We ran r2SCAN+rVV10 on the reaction C3H10NSi* + H2 → C3H11NSi + H* at a full inhibitor layer of hexamethyldisilazane (bound by SiMe3(NHSiMe3) → SiC3H10N* + SiC3H9*; 1.3 per nm²) on pristine Mo(110) (in-plane cell area 1.54 nm²) (remark: this method missed its lab check on layers' densities and losses) and found that its reaction energy before product desorption, relative to the separated reactants is -0.50 eV, its ΔE, separated reactants → separated products is 0.77 eV and its byproduct desorption energy, E_des is 1.27 eV.